formula, symmetry, system, method, ΔE_f [eV atom⁻¹]
Fe₄Ni₁₁S₁₆, P3m1, -, r2SCAN, -0.47
ClCsF₆Te, R3m, -, r2SCAN, -2.16
TiMoB8, Pmmm, -, r2SCAN, -0.20
Fe₂GaSc, Fm3̄m, without spin polarization, r2SCAN, 0.20
Mn₃Rb₂S₄, Fmmm, -, r2SCAN, -1.01
Mg₂Na₂O₇Si₂, C2, -, r2SCAN, -2.80
AuCsPd₂S₄, Cmmm, -, r2SCAN+rVV10, -0.55
GeHLaMn, P4/nmm, -, r2SCAN, -0.76
CuSb₂Ti₅, I4/mcm, -, PBE, -0.40
CoO₄Sr₂, I4/mmm, -, r2SCAN+rVV10, -2.37
BrEu₂O₃Ti, P4/nmm, -, PBE, -2.68
Ta3WBTe4, Ima2, no spin, r2SCAN+rVV10, -0.44
CoF₅Zn, C2/c, without spin polarization, r2SCAN+U, -2.23
Cs₂SXe₆, Fm3̄m, -, r2SCAN, 0.09
barium zinc oxysulfide, Cmcm, -, r2SCAN, -2.05
V2Ru4SiAs, P4/mmm, -, r2SCAN, -0.43
Ag₄C₃Li₂O₉, P1, -, r2SCAN+D4, -1.23
Zr2Pt5In4, P3m1, no spin, r2SCAN, -0.79
B₂Li₂O₅Zn, Cm, -, r2SCAN, -2.33
ordered CaSe₀.₂₅S₀.₇₅, I4̄3m, -, r2SCAN+rVV10, -2.44
CuIn₃MgPt, C2, -, PBE, -0.28
C₃Nb₄Tl₂, P3̄m1, -, r2SCAN, -0.43
BiInTe₃, R3m, -, r2SCAN+rVV10, -0.31
Al₂CaPd, Cmcm, -, r2SCAN, -0.70